Simulation summary

- Mg4NiO5 in C2/m, monoclinic, (100) facet, film thickness 8.6 Å: HISS electron affinity (EA) 3.54 eV
- D024 TiPt3, Na_Pt (site 1 of 2), x_Na = 2.78%: r²SCAN (remark: doubtful: the average over energy may be far from the value at the Fermi level itself, and can even change the other way) electronic DOS in a window of about ±0.4 eV centered on the Fermi energy 0.498 states/eV per atom
- RbAlS2 in Ama2, orthorhombic, (110) facet, film thickness 13.1 Å: PBEsol valence band maximum below the vacuum level 5.34 eV
- TaFeAs in Pnma, orthorhombic, Sc_Ta, substitution level 1/8: r²SCAN lattice parameter a 6.265 angstrom, b-axis length 3.751 angstrom, c 7.036 angstrom, ⟨dNN⟩ (dopant site, 11-fold coordination) 2.782 angstrom, lattice volume change on a per-atom basis 0.816 %
- VRh3 in Pm-3m, In substituting for V, 1 in 8: r²SCAN energy of substitution 0.61 eV
- Mg2SiGePAs3 in P1, triclinic: r²SCAN volume per atom 23.3 A^3/atom
- AlB2-type TaB2, Ti_Ta, substitution level 1/8: LDA electronic DOS in a window of about ±0.4 eV centered on the Fermi energy 0.305 states/eV per atom
- ScOBr in Pmmn: HSEsol (remark: doubtful) CBM effective mass 1.51 m_e